Within r²SCAN, Mg4ThS6 (Cmcm) (temperature: 300) is found to have a c-axis lattice thermal conductivity at room temperature from the Boltzmann transport equation with r2SCAN of 1.87 W/(m·K).